- PtAl2 in I4/mmm, No. 139, -2% (001) biaxial strain: DFT (PBE) out-of-plane strain ε⊥ for the (001) orientation 1.122 %
- Hf2N in P42/mnm, No. 136, +1.2% (001) biaxial strain: DFT (PBEsol) out-of-plane strain ε⊥ for the (001) orientation -0.591 %
- ordered Hf0.5Zr0.5GeO4 in I-4, No. 82, +1.6% (001) biaxial strain: DFT (PBE) out-of-plane strain ε⊥ for the (001) orientation -1.344 %
- RbBa4Sb3O in I4/mcm, -2% biaxial strain in the (001) plane: DFT (PBE) out-of-plane strain ε⊥ for the (001) orientation 1.242 %
- HfZr3O8 in P-4m2, -4.5% biaxial strain in the (001) plane: DFT (PBE) out-of-plane strain ε⊥ for the (001) orientation 2.654 %
- Ba2ZrSnO6 in P4/mmm, -1.2% biaxial strain in the (001) plane: DFT (PBE) out-of-plane strain ε⊥ for the (001) orientation 0.725 %
- SrCu2O3 in Cmmm, -1% biaxial strain in the (001) plane: DFT (PBE) (remark: doubtful) out-of-plane strain ε⊥ for the (001) orientation 0.805 %
- ZrTi2N3 in I4/mmm, -1% biaxial strain in the (001) plane: DFT (PBEsol) out-of-plane strain ε⊥ for the (001) orientation 0.431 %
- Co2ZrSi2 in I4/mmm, No. 139, -1% (001) biaxial strain: DFT (PBEsol) out-of-plane strain ε⊥ for the (001) orientation 0.740 %
- CuAu-ordered GaP0.5As0.5, +1% (001) biaxial strain: DFT (PBE) out-of-plane strain ε⊥ for the (001) orientation -0.835 %
- Fe3C2 in I4/mmm, +1.5% biaxial strain in the (001) plane: DFT (PBE) out-of-plane strain ε⊥ for the (001) orientation -0.794 %
- KAlTe2 in I4/mcm, No. 140, -2% (001) biaxial strain: DFT (PBEsol) out-of-plane strain ε⊥ for the (001) orientation 0.626 %